Simulation summary

r2SCAN meta-GGA gives La4ZrSn3 (I4/mcm) a magnetic moment on the lanthanum atom of 0.13 Bohr magnetons and a magnetic moment on the zirconium atom of 0.70 Bohr magnetons.